DFT results

Calculations on AlN:Ca,Ti (8.33 and 8.33 cat%, respectively), layered hexagonal structure with the layers fixed flat (+2% biaxial strain relative to the wurtzite phase's (0001) plane, one Al40Ca4Ti4N48 SQS cell) with DFT-LDA (remark: not checked against measurements) yield an energy relative to the wurtzite film of 189.0 meV per formula unit.
Calculations on AlN with 8.33% cation-site Y doping in the layered-hexagonal (h-BN-type) phase, layers held planar (-3% biaxial strain relative to the wurtzite phase's (0001) plane, one Al44Y4N48 SQS cell) with HSE06 on r²SCAN+rVV10 geometries (remark: not checked against measurements) yield an energy relative to the wurtzite film of 608.1 meV per formula unit.
Calculations on GaN with 33.3% cation-site Lu doping in the layered-hexagonal (h-BN-type) phase, layers held planar (-1% biaxial strain relative to the wurtzite phase's (0001) plane, one Ga32Lu16N48 SQS cell) with r²SCAN+rVV10 (remark: not checked against measurements) yield an energy relative to the wurtzite film of 395.4 meV per formula unit.
Calculations on layered hexagonal Al0.75Sc0.25N held planar, containing substitutional oxygen on 6.25% of anion sites compensated by vacancies on 2.08% of cation sites (-2% biaxial strain relative to the wurtzite phase's (0001) plane, one Al35Sc12N45O3 SQS cell) with HSE06 on r²SCAN+rVV10 geometries (remark: not checked against measurements) yield an energy relative to the wurtzite film of 425.7 meV per formula unit.